DFT results

Formula & Case & Functional & Remark & O 1s XPS binding energy shift (initial-state approximation) referenced to the mean of all O sites in the defect-free film [eV] & Initial-state O 1s core-level binding energy shift relative to the same atom in the defect-free structure [eV] \\
\hline
InGaZnO$_4$ in the amorphous phase & O atom (bonded to 1 In, 1 Ga and 3 Zn; 3.14 Å from the defect) at interstitial H (charge -1; as a hydroxyl; nearest metals Ga at 2.2 Å, Zn at 2.3 Å, Ga at 2.7 Å, Ga at 2.7 Å and In at 3.0 Å) & DFT-r2SCAN & not checked against measurements; a learned potential made the glass; metals trap two of the electrons, and in HSE06 such forms are almost never as stable as charge +1; without the cell's charged background, about 0.2 eV higher per unit of positive charge; with the core hole its sign may differ & -0.08 & -0.30 \\